* CuGa3P2Se2 (P-4m2, no. 115), holes in the valence band: HSE06 + SOC Seebeck coefficient at 600 K and a carrier concentration of 1e+18 cm⁻³ 635 μV/K, Seebeck coefficient at 600 K and a carrier concentration of 1e+19 cm⁻³ 438 μV/K, Seebeck coefficient at 600 K and a carrier concentration of 1e+20 cm⁻³ 253 μV/K, Seebeck coefficient at 600 K and a carrier concentration of 1e+21 cm⁻³ 107 μV/K
* LiCa3SbO6 (R-3c), holes: HSE06 + SOC Seebeck coefficient at 600 K and a carrier concentration of 1e+18 cm⁻³ 835 μV/K, Seebeck coefficient at 600 K and a carrier concentration of 1e+19 cm⁻³ 637 μV/K, Seebeck coefficient at 600 K and a carrier concentration of 1e+20 cm⁻³ 439 μV/K, Seebeck coefficient at 600 K and a carrier concentration of 1e+21 cm⁻³ 242 μV/K